DFT results

Compound, Space group, System, Functional, RPBE reaction energy for formation from the competing phases [meV/atom]
V2Ni3Si, "R-3m, rhombohedral", compare: mixture, RPBE against the same mixture, 37
K3Sc3Zr2O10, Cmcm, compare: mixture, RPBE against the same mixture, -28
filled skutterudite CeFe4P12, "Im-3, cubic", compare: mixture, RPBE against the same mixture, -60
NaFePd2O6, "C2/m, monoclinic", compare: mixture, RPBE against the same mixture, 18
Tl2SiTeO6, "P-31c, trigonal", compare: mixture, RPBE against the same mixture, -10
LuCo2B6, "Immm, orthorhombic", compare: mixture, RPBE against the same mixture, 47
KBe4SbO7, "P63mc, hexagonal", compare: mixture, RPBE against the same mixture, 11
cesium perbromate, "I41/amd, tetragonal", compare: mixture, RPBE against the same mixture, 284
BaCuBi, P63/mmc, compare: mixture, RPBE against the same mixture, 20
NaBa2CuO4, "I4/mmm, tetragonal", compare: mixture, RPBE against the same mixture, -24
Bi4O5Se, P2/c, compare: mixture, RPBE against the same mixture, 14
Lu3Pt5Al6, "Immm, orthorhombic", compare: mixture, RPBE against the same mixture, 1